Simulation summary

When the reaction Mo((CH3)3CN)2(N(CH3)2)2* + H* → Mo((CH3)3CN)2(N(CH3)2)* + HN(CH3)2* on Si-terminated hexagonal MoSi2(10-11) is calculated with optB88-vdW//rev-vdW-DF2 (remark: the same calculation in rev-vdW-DF2 missed its lab check; a much lower path may exist; only an estimate, as no saddle converged), the activation energy relative to the separately adsorbed reactants is 1.72 eV.

We ran DD-PBE0 on HSE06 geometries on Y on Al's site next to Zn on Al's site in alpha-Al2O3 (R-3c) (charge 0, spin 1/2, about C1 symmetry, nucleus: O with 4 Al at 1.86 to 2.00 Å, 2.48 Å from the atom with the most spin) (remark: the sign means little, as η is near 1) and found that its CQ(¹⁷O) is 1.46 MHz.

When a C atom (in C3H9NOZr; bonded to 3 H and N) of the adsorbed product of the step (O)2Zr(NEtMe)2* + H2O → (O)2Zr(NEtMe)(OH)* + HNEtMe (earlier: Zr(NEtMe)4 binds at O-H and loses NEtMe as HNEtMe, then the grafted group loses NEtMe as HNEtMe to another O-H) on (-111)-oriented monoclinic ZrO2 after surface hydroxylation (4.5 × 10¹⁴ OH/cm² in bridging sites) (adsorption density 0.75 nm⁻²) is calculated with PBEsol ΔSCF on r²SCAN+rVV10 geometries (remark: not checked against measurements; the product may have lower forms), the C 1s BE shift relative to the average over 4 C atoms with 3 H and one N neighbor in free Zr(NEtMe)4 molecules is -0.47 eV.

We ran rev-vdW-DF2//r²SCAN+rVV10 on a neutral As atom on N's site in H-covered AlN(0001)-2×2 with N adatoms (1.00 nm² supercell) (remark: r2SCAN+rVV10 missed its lab check; includes a rearrangement of the surface) and found that its segregation energy from the sixth atomic layer to an adatom's place (negative if favourable) is -4.33 eV, its segregation energy from the sixth atomic layer to the second atomic layer (negative if favourable) is -4.44 eV and its segregation energy from the sixth atomic layer to the fourth atomic layer (negative if favourable) is -0.39 eV.

We ran HISS on interstitial C near the interface of Al2O3 on 4H-SiC(0001) (4.0 Å into the amorphous Al2O3 from interface 2, the C face, (000-1), of 4H-SiC against Al2O3, bonded to 1 Al + 2 O at charge +2, bonded to 5 Al at charge -4) (remark: one site in one model; includes a wider rearrangement of the stack; its depth differs with its charge; the same calculation in HSE06 missed its lab check) and found that its (0/-3) charge transition level above the VBM of 4H-SiC is 2.80 eV.

We ran GGA-PBEsol on Al diffusion along the coincidence interface of Cu(001) with TiN(001) (13:9 supercell match, relative rotation 33.7°, with the strain (1.5% and 1.5%) applied to TiN) (remark: the same calculation in r2SCAN missed its lab check; an idealized interface) and found that its energy change on segregation from the lowest-energy site in bulk Cu (negative if energetically favourable) is -0.22 eV.

We ran DD-r²SCAN on a substitutional S impurity at the N site paired with a substitutional Ge impurity at the Al site in aluminum nitride (ground-state configuration in each charge state) (remark: not checked against measurements) and found that its relaxation volume of the defect with charge 0 is 17.3 Å3, its biaxial strain coefficient of the formation energy, (001) plane, tensile strain positive, charge state q = 0 is -283 meV/%, its strain derivative of the defect formation energy for uniaxial stress along [100] (tensile strain positive), charge state 0, minimum over defect orientations is -101 meV/% and its strain sensitivity of the defect formation energy under [100] uniaxial tensile stress, signed maximum over orientations (q = 0) is -100 meV/%.

When the dissociation of adsorbed CHCHN into adsorbed HCN and CH on Ni/Si-terminated NiSi(010) (lattice parameters b < a < c) is calculated with optB88-vdW//rev-vdW-DF2 (remark: the same calculation in rev-vdW-DF2 missed its lab check; the barrier may be too low, as DFT didn't follow the whole path), the activation energy from the adsorbed reactant is 1.31 eV.

We ran HSE06 on r²SCAN geometries on MgZnO2, Pmc2₁ phase, with 6.25% of Zn replaced by In (1.3 × 10^21 cm^-3) (chemically ordered alloy, periodic neutral impurities, r2SCAN lattice of the undoped host, spin-orbit coupling neglected) (remark: this method missed its lab check) and found that its increase in the optical gap ΔEg,opt (undoped host, rigid bands, equal electron density) is 1.117 eV, its optical effective mass m*_opt from rigidly filling the undoped host's conduction band with as many electrons is 0.488 m0 and its unscreened ħω_p (undoped host, rigid bands, same electron concentration) is 1.93 eV.

When the mean spectrum of 8 random O atoms in amorphous oxide with a metal composition of In:Ga:Zn = 10:1:1 (sample 6, generated by quenching, no defect introduced, smeared by 1 eV, energy axis anchored to the peak position measured for ZnO) is calculated with r²SCAN with a full core hole (remark: not checked against measurements; a learned potential made the glass), the σ_peak (O K-edge absorption, 1st of 2 peaks) is 0.95 Mb and the O K-edge absorption cross section at the 2nd of 2 peaks is 0.74 Mb.

We ran PBEsol on r²SCAN geometries on one impact of a neutral 35 eV Ar atom on initially bare Si(100), with buckled dimers (p(2×2)), after adding 10.2 Cl per nm² (incident along the normal, on a line that passes 1.55 Å from Cl 0.7 Å below the top and 1.81 Å from Cl 1.9 Å below the top, slab at 0 K) (remark: not checked against measurements; a longer run might end differently; one trajectory, not a mean) and found that its total-energy difference, final state (relaxed slab, departed species at rest) minus initial state (undisturbed slab, free projectile) is 3.52 eV.

We ran RPBE//rev-vdW-DF2 on the reaction TiCp2* → Ti(cyclo[CCHCHCHCH])(Cp)* + H* on Si/Ti-terminated C54-TiSi2(131) (axes a < b < c) (remark: an adsorbate's ring lies on the surface, and has nearly left its metal) and found that its activation energy from the adsorbed reactant is 0.94 eV.

When an Al atom (bonded to 3 O at 1.80 Å; 1.8 Å from the defect's centre; 2.2 Å into the amorphous Al2O3 from the interface) at an O vacancy (charge +1; spin moment 1 μB; 2.6 Å into the amorphous Al2O3 from the interface) in a stack of amorphous Al2O3 on amorphous SiO2 is calculated with r²SCAN ΔSCF on HSE06 geometries (remark: atoms' shifts narrowly missed their lab check; one small model of the interface; the mean of any spin-split line; the frozen core made Al's shifts 12% off in test molecules; not converged with the cell's size), the EB(Al 2p, with defect) − EB(Al 2p, same atom without defect) is 0.10 eV.

We ran RPBE on r²SCAN+rVV10 geometries on a shorted capacitor of polar (Pca21) Hf0.5Zr0.5O2 (001) between Zr-ended ZrB2(0001) electrodes (8 cation planes thick, ordered alloy, AlB2-type ZrB2 strained to fit the film, abrupt single-domain model, polarization counted from cubic fluorite) (remark: not checked against measurements; the film became distorted at an interface) and found that its out-of-plane E-field in the film (negative if depolarizing) is -3.8 MV/cm.

We ran HSE on an O-site vacancy paired with a substitutional La impurity at the Zr site in zircon (ZrSiO4) (charge +2, spin 1/2, about C1 symmetry, nucleus: La with 7 O at 2.28 to 2.44 Å, part of the defect, 4.85 Å from the atom with the most spin) (remark: the defect's images may have set the spin's place) and found that its Voronoi spin population of the atom is 0.004 electrons and its atomic p spin population ρp (PAW sphere) is 0.003 electrons.

We ran r²SCAN on magnesium fluoride (P4_2/mnm) (rutile-type, tension parallel to [001] (other stress components fully relaxed)) and found that its ΔV/V0 at 15% tensile strain is 7.0 % and its ΔV/V0 at 17.5% tensile strain is 8.3 %.

When a free-standing (-111) film of 6 cation layers cut from monoclinic (P21/c) ZrO2 (bare, doped with 2 In for Zr and 1 O vacancy per 44 Å² cell, dopants in the outermost cation layer) is calculated with r²SCAN+rVV10 (remark: not checked against measurements), the mean effective coordination number (ECoN) of In is 5.35, the mean In bond distance is 2.178 Å, the mean Bader charge qB of indium is 1.92 e, the shortest In–In distance is 3.37 Å, the shortest In–vacancy distance d(In–V_O) is 2.20 Å and the change in bond vectors far from the dopant atoms (mean) is 0.01 Å.

When an As atom (bonded to 2 Ga at 2.42 to 2.54 Å, 1 Al at 2.51 Å and 1 In at 2.62 Å; 1.5 Å from the defect's centre; 0.7 Å into the In0.5Ga0.5As from the interface) at an As dangling bond (backed by two Ga and one In) with added F (charge -2; 0.7 Å into the amorphous Al2O3 from the interface) in a stack of Al2O3/In0.5Ga0.5As(110) stack is calculated with HSE06 ΔSCF (remark: atoms' shifts narrowly missed their lab check; one small model of the interface; the alloy is an ordered stand-in; the passivant doesn't stay bonded at the defect; the defect has rebonded away from its first site), the As 3d XPS chemical shift relative to the average binding energy inside defect-free In0.5Ga0.5As is -0.58 eV.

When a C atom (bonded to H and 2 C; one of 5 alike) of intact adsorbed aniline on aminated m-HfO2(001) (3.8 μ-NH2 nm⁻², 3.8 μ-OH nm⁻²) (adsorption density 0.95 nm⁻²) is calculated with HSE06 ΔSCF on r²SCAN+rVV10 geometries (remark: not checked against measurements; the surface is metastable, as it has a lower form), the ΔEB C 1s vs. gas-phase aniline C bonded to H and 2 C, mean over 5 such atoms is -0.45 eV.

We ran PBEsol ΔSCF on r²SCAN+rVV10 geometries on a C atom (in a molecule with no bond to the surface; bonded to 3 C and Hf; one of 2 alike) of intact adsorbed Hf(MeCp)2Me(OMe) on α-cristobalite SiO2(101) surface with 2.4 OSi(CH3)3 and 2.4 OH groups per nm² (adsorption density 0.61 nm⁻²) (remark: its lab check passed, but had no case like this; one of several forms of this termination) and found that its binding energy Eb of the carbon 1s level with respect to the vacuum level of the surface without adsorbates (calibrated to one measured line) is 289.18 eV.

We ran ωB97X-D3(BJ) on gaseous Y(vinyl)3 (name: trivinylyttrium) and found that its Hirshfeld atomic charge of Y is 0.68 e and its Hirshfeld charge on each vinyl ligand is -0.23 e.

We ran transition-state theory on r²SCAN+rVV10 on a single Pt adatom on 3% biaxially tensile-strained Ti(0001) (remark: not checked against measurements; the prefactor is assumed, and may be tenfold off) and found that its per-path rate constant for hopping in the lowest-barrier direction at 25 °C is 3e+09 s⁻¹, its per-path rate constant for hopping in the lowest-barrier direction at 100 °C is 1.8e+10 s⁻¹, its per-path rate constant for hopping in the lowest-barrier direction at 250 °C is 1.4e+11 s⁻¹ and its per-path rate constant for hopping in the lowest-barrier direction at 400 °C is 4.8e+11 s⁻¹.

When the reaction Al(CH3)3Cl* → Al(CH3)3* + Cl* on Al-terminated Ni2Al3(10-11) is calculated with rev-vdW-DF2 (remark: the saddle has no imaginary mode on a rigid slab; an earlier saddle may be higher), the dTS(Al-Cl), breaking bond is 3.10 Å, the Q_ads^TS (Bader, net) is -1.49 e and the zero-point energy contribution to the forward activation barrier is -0.01 eV.

We ran ωB97M-V/SMD//B3LYP-D4 on the aqueous cleavage of the Ga-N bond of Ga(OH)2(H2O)-NHGa(OH)2(H2O) (a cluster model of GaN) by HF with H3O⁺ (3 further explicit waters, etchant at 1 mol/L, its parts already together, a path on which the metal first binds the new group) (remark: this method missed its lab check; rough, as its top isn't a saddle; the metal has fewer neighbors than in many solids, so may react far more easily than its film; the metal may hold too few waters; ωB97M-V's barriers on metals are below measured ones; forms with a further bridge, which can be much lower, were left out) and found that its gas-phase electronic contribution to ΔG‡ at 25 °C is 82.5 kJ/mol, its implicit solvation contribution to the free energy barrier at 25 °C is 6.9 kJ/mol, its ZPE contribution to ΔG‡ at 25 °C is -14.0 kJ/mol, its thermal enthalpy term ΔH‡_therm of the Gibbs energy of activation at 25 °C is 3.2 kJ/mol and its activation entropy term −TΔS‡ at 25 °C is -10.5 kJ/mol.